DFT results

Within mTASK, CsKTeSe [P3m1] (+2.4% uniaxial strain along [11-20]) is found to have a hole eff. mass (directional harmonic avg.) of 2.755 m₀.

tetragonal Zr3Ca4O10 [#139] (at 2 GPa) was studied in DFT (PBEsol), where its hole eff. mass (directional harmonic avg.) equals 1.365 m₀.

trigonal Sc6AsN5 [#157] was studied in LAK, where its hole eff. mass (directional harmonic avg.) equals 0.872 m₀.

Xe [Im-3m] (+2.4% shear strain between [001] and [110]) was studied in HSE06+D3 (remark: doubtful), where its hole eff. mass (directional harmonic avg.) equals 2.059 m₀.

Within v2-sregTM, trigonal HfSn3S3Se5 [#156] is found to have a hole eff. mass (directional harmonic avg.) of 0.648 m₀.

Within DFT (PBEsol), monoclinic WCa2SeO8 [#13] (+2.25% axial strain along [100] at fixed cross-section) is found to have a hole eff. mass (directional harmonic avg.) of 2.319 m₀, a strain energy Es of 2.288 meV/atom and a σ (uniaxial, tension positive) of 2.994 GPa.

Within r2SCAN meta-GGA, rhombohedral H4MnBi3NS6 [#146] (remark: doubtful) is found to have a hole eff. mass (directional harmonic avg.) of 1.932 m₀.

Within DFT-LDA, monoclinic TlLiO [#12] is found to have a hole eff. mass (directional harmonic avg.) of 0.695 m₀.

monoclinic C2H4N2Se2 [#14] was studied in r2SCAN+D3(BJ) (remark: doubtful), where its hole eff. mass (directional harmonic avg.) equals 1.280 m₀.

triclinic C14H12O8S4 [#2] (+3.6% axial strain in the [100] direction) was studied in DFT-LDA, where its hole eff. mass (directional harmonic avg.) equals 2.325 m₀.

Within rev-vdW-DF2, SO2 [Aea2] (at 1.5 GPa) is found to have a hole eff. mass (directional harmonic avg.) of 1.704 m₀.

monoclinic ordered Cs0.5Rb0.25K0.25CdP [#12] ((010) plane strained biaxially by +1%) was studied in r2SCAN meta-GGA, where its hole eff. mass (directional harmonic avg.) equals 0.129 m₀, its strain energy Es equals 0.966 meV/atom and its mean in-plane stress σ∥ (positive = tensile) equals 0.626 GPa.

tetragonal In2Ba3O6 [#139] (+0.75% axial strain in the [100] direction) was studied in r2SCAN meta-GGA, where its hole eff. mass (directional harmonic avg.) equals 0.926 m₀, its strain energy Es equals 0.173 meV/atom and its σ (uniaxial, tension positive) equals 0.501 GPa.

Within vdW-DF-C09, orthorhombic PdLi2S2 [#36] is found to have a hole eff. mass (directional harmonic avg.) of 0.870 m₀.

monoclinic Bi7SbTe12 [#6] was studied in PBEsol+D3, where its hole eff. mass (directional harmonic avg.) equals 0.268 m₀.

Within r2SCAN meta-GGA, monoclinic NbBi2KO6 [#12] is found to have a hole eff. mass (directional harmonic avg.) of 2.083 m₀.

Within r2SCAN+rVV10, α-PbO [#129] (under +6.75% shear between [100] and [001]) (remark: doubtful) is found to have a hole eff. mass (directional harmonic avg.) of 2.590 m₀.

As measured, PbS (Fm-3m) at ambient pressure has a hole mass of 0.1 m_e (approximate). Within rev-vdW-DF2, orthorhombic PbS [#63] (at 6 GPa) is found to have a hole eff. mass (directional harmonic avg.) of 0.170 m₀ and a median energy of optical transitions of 2.944 eV.

rhombohedral Al3B4N7 [#160] (-1% axial strain in the [11-20] direction) was studied in DFT (PBEsol), where its hole eff. mass (directional harmonic avg.) equals 1.005 m₀, its strain energy Es equals 1.078 meV/atom and its σ (uniaxial, tension positive) equals -4.247 GPa.

rhombohedral VCu3S3Te [#160] was studied in DFT-LDA, where its hole eff. mass (directional harmonic avg.) equals 0.513 m₀.

Within DFT (PBEsol), tetragonal BiNa2CsSe4 [#121] (remark: doubtful) is found to have a hole eff. mass (directional harmonic avg.) of 2.023 m₀.

Within r2SCAN+rVV10, rhombohedral Al3In4P6Sb [#160] is found to have a hole eff. mass (directional harmonic avg.) of 0.297 m₀.

Within WC, rhombohedral CsLaSeTe [#160] is found to have a hole eff. mass (directional harmonic avg.) of 0.566 m₀.

Ag2Zn2AlGaSe6 [P1] (-4.5% uniaxial strain along [010]) was studied in r2SCAN+D3(BJ), where its hole eff. mass (directional harmonic avg.) equals 0.836 m₀, its strain energy Es equals 9.137 meV/atom and its σ (uniaxial, tension positive) equals -2.591 GPa.